Simulation summary

Q: What does r²SCAN give for trigonal CdCoS2 (P3m1)?
A: The energy lowering from the trial's own spin structure to the most stable one found, whether collinear or non-collinear is 7.0 meV per magnetic atom, the frozen-geometry noncollinear (NCL) energy gain is 3.6 meV per magnetic atom, the ∠(Si, Sj) for the closest spins that are neither parallel nor antiparallel is 120 °, the energy lowering from the most stable collinear to a non-collinear spin structure is 2.8 meV per magnetic atom, the energy gain of noncoplanar order over the lowest coplanar or collinear state is 0.0 meV per magnetic atom and the stabilization energy of the lowest collinear or noncollinear state relative to the ferromagnet is 84 meV per magnetic atom.

Q: What does DFT-LDA give for Mn3AlC (Pm-3m)?
A: The energy lowering from the trial's own spin structure to the most stable one found, whether collinear or non-collinear is 23.2 meV per magnetic atom, the net magnetic moment per magnetic atom with unconstrained spin directions is 1.68 μ_B, the magnetisation with non-collinear order allowed is 0.95 T and the stabilization energy of the lowest collinear or noncollinear state relative to the ferromagnet is 0.0 meV per magnetic atom.

Q: What does r²SCAN give for NaMn2InS4 (P-3m1)?
A: The energy lowering from the trial's own spin structure to the most stable one found, whether collinear or non-collinear is 14.0 meV per magnetic atom, the frozen-geometry noncollinear (NCL) energy gain is 13.2 meV per magnetic atom, the ∠(Si, Sj) for the closest spins that are neither parallel nor antiparallel is 120 °, the energy lowering from the most stable collinear to a non-collinear spin structure is 11.9 meV per magnetic atom, the energy gain of noncoplanar order over the lowest coplanar or collinear state is 0.0 meV per magnetic atom and the stabilization energy of the lowest collinear or noncollinear state relative to the ferromagnet is 143 meV per magnetic atom.